DFT results

We ran PET-OMat-S (machine-learned potential) on Ti4CoSn (P4/mcc) and found that its lowest q = 0 optical phonon frequency ν_opt (minus sign if imaginary) is 66.88 1/cm.
When V2TiO5 (Cmcm) is calculated with DFT (r2SCAN), the net spin moment is 0.50 μB/atom.
When substitutional sulfur on the oxygen site (site 1 of 3) in ordered Cd0.25Zn0.75O (Pmn21) (1/16 substitution) is calculated with DFT (r2SCAN), the unit-cell edge length a is 6.723 angstrom, the b-axis length is 5.853 angstrom, the unit-cell edge length c is 5.360 angstrom, the mean dopant-site bond length (CN = 4) is 2.343 angstrom and the volumetric strain based on volume per atom is 3.096 %.
We ran DFT (PBEsol) on V4Fe4Ir5 (100) (I4/m) (14.1 Å thick film) (remark: doubtful) and found that its net spin moment is 0.21 μB/atom.
We ran PET-OMat-S (machine-learned potential) on CrFe2Rh3 (Cmmm) and found that its ΔE_f is -0.05 eV/atom.
When a neutral vacancy on the calcium sublattice (site 2 of 3) in Ca5Y3S8 (R-3m) (simulation box of 32 atoms) is calculated with DFT (PBEsol), the DOS within ~0.4 eV of E_F is 0.228 states/eV per atom.
When tetragonal zircon bismuth vanadium tetraoxide (I41/amd) is calculated with MN12-SX, the theoretical electronic band gap is 4.05 eV.
When a neutral niobium self-interstitial in Rb3NbSe3Te (R3m) (simulation box of 32 atoms) is calculated with DFT (r2SCAN), the total magnetic moment per cell is 1 μB and the largest local magnetic moment (spin contribution) is 0.985 μB.